Computed values

Q: What does HSE06 hybrid DFT give for neutral hydrogen at an interstitial site in RbLi2InCl6 (R-3) (30-atom cell)?
A: The computed largest energy gap near the Fermi level is 2.803 eV, the computed highest occupied to lowest unoccupied eigenvalue gap is 1.396 eV, the M_tot per cell is 1 μ_B and the maximum spin magnetic moment on a single atom is 0.323 μ_B.